- WMoN in R3m: PW91 density of states N(E) averaged over approximately EF ± 0.2 eV 0.566 states/eV per atom, average band velocity magnitude at EF 3.867 10⁵ m/s
- ZrTiGe2 in P2/m: GGA-PBEsol formation enthalpy -0.6 eV/atom
- Ti5CN4 in No. 166, constrained to the Zr5CN4 lattice: revPBE density of states N(E) averaged over approximately EF ± 0.2 eV 0.582 states/eV per atom
- NaMoS3 in No. 221: r2SCAN+rVV10 calculated electronic band gap 0.0 eV
- Sr2PbMgNb2O9 in P-3m1, at 20 GPa: PET-OMat-S (machine-learned potential) average volume per atom 12 Å3/atom
- MgCd2ZnTe4 in I-4, +1% biaxial strain in the (001) plane: GGA-PBE hole effective mass mh* harmonically averaged over directions 0.219 m₀, E(ε) − E(0) 0.766 meV per atom, ⟨σ∥⟩ (tension positive) 0.408 GPa
- GeSc2TiO6 in No. 146, (0001) biaxial strain, ε = +2%: r²SCAN effective mass of electrons 2.54 m₀
- Mg3CdZn2S6 in No. 156: GGA-PBE C13 37.64 GPa, C33 105.8 GPa, C44 18.15 GPa, VRH Poisson's ratio 0.335, speed of sound (longitudinal, polycrystalline) 5.316 km/s, transverse sound velocity vt of the polycrystalline aggregate 2.650 km/s